DFT results

We ran TPSS on the potassium mercury chloride KHgCl3 (space group Pm-3m, cubic) and found that its density of states within about 0.2 eV of the Fermi level is 0.063 states/eV per atom. When strontium hydride fluoride (space group F-43m, cubic) (+0.75% biaxial strain in the (001) plane) is calculated with AM05, the energy relative to the unstrained cell is 0.535 meV/atom and the mean in-plane stress, positive in tension is 0.761 GPa. We ran GGA-PBE on ordered Hf0.5Zr0.5O2 (space group Pc, monoclinic) (+3% biaxial strain in the (001) plane, other dimensions held) and found that its energy relative to the unstrained cell is 29.51 meV/atom and its mean in-plane stress, positive in tension is 12.48 GPa. When the copper indium gallium oxide Cu2InGaO4 (space group C2/m, monoclinic) (at 7.5 GPa) is calculated with PBE0, the calculated smallest direct gap is 3.139 eV. When MgZn4S4Se (space group R3m, rhombohedral) (+1.5% uniaxial strain along [1-100], other dimensions held) is calculated with LDA, the mean distance to the nearest neighbour is 2.329 Å, the shortest distance from Zn to its first shell of neighbours is 2.304 Å and the longest distance from Zn to its first shell of neighbours is 2.420 Å. When ScGaN2 (space group P4/mmm) (on the lattice of ScInN2) is calculated with GGA-PBEsol, the lowest optical phonon at the zone centre (negative if imaginary) is -168.3 cm⁻¹. When strontium titanium trioxide (space group R3m, rhombohedral) is calculated with r²SCAN, the energy of formation is -3.50 eV/atom. Experiment gives SrTiO3 (Pm-3m) a formation enthalpy of -1672.4 kJ/mol (298 K). When Pb3SO6 (space group Cmcm) is calculated with r2SCAN+rVV10, the mean electron mass is 0.78 m_e. When PbMgSe2 (space group P3m1) is calculated with PET-MAD-S 1.6 (machine-learned potential), the volume is 32.2 Å³/atom. When the barium lead zirconium oxide BaPb2Zr3O9 (space group Amm2, orthorhombic) (+1% uniaxial strain along [100]) is calculated with PET-OMAD-S (machine-learned potential), the volume is 14.6 Å³/atom. We ran HSE03 on the yttrium lutetium nickel antimonide YLu3Ni4Sb4 (space group P-43m, cubic) (at 9 GPa) and found that its calculated band gap is 0.30 eV. We ran GGA-PBEsol on the titanium tantalum molybdenum silicide Ti2TaMoSi4 (space group Pmm2, orthorhombic) and found that its volume is 14.8 Å³/atom. When hexagonal gadolinium sesquioxide (-2% uniaxial strain along [11-20]) is calculated with GGA-PBEsol, the calculated band gap is 3.00 eV. As measured, unstrained Gd2O3 (Ia-3) has a band gap of 5.5 eV. We ran r2SCAN+rVV10 on Sn2Ge2SeTe3 (space group Pm, monoclinic) (remark: doubtful: two programs disagree under rev-vdW-DF2) and found that its lattice constant a is 4.691 Å. We ran GGA-PBEsol on the aluminum tantalum niobium oxide Al2TaNbO8 (space group Cm, monoclinic) and found that its hole mass (harmonic mean over directions) is 2.779 m_e, its shear modulus (Hill average) is 79.93 GPa, its Young's modulus (Hill average) is 210.2 GPa, its Poisson's ratio (Hill average) is 0.315 and its longitudinal speed of sound in a polycrystal is 7.431 km/s. We ran LDA on chromium sesquiselenide (space group R-3, rhombohedral) and found that its energy of formation is -0.42 eV/atom. As measured, Cr2Se3 (γ) has a formation enthalpy of -246.7 kJ/mol, or -0.51138 eV/atom (298 K).